DFT results

Q: What does r²SCAN on r²SCAN+rVV10 geometries give for a surface Co atom (bonded to 9 Co, and to C of the adsorbate; 0.1 Å above the adsorbate-free surface's top heavy atom; one of 3 alike) beside reacted ZnMe2 (split into CH3Zn (on Co) and CH3 (on Co)) on adsorbate-free Co(0001) (adsorbed at an areal density of 1.19/nm²) (remark: other products may be lower)?
A: The ground-state Bader charge of Co is 0.12 e, the Bader charge of Co with the core hole (hole charge included) is -0.01 e, the spin magnetic moment localised on the cobalt site in the ground state (GS) is 1.81 μB and the local spin moment ms(Co) with the core hole present is 0.48 μB.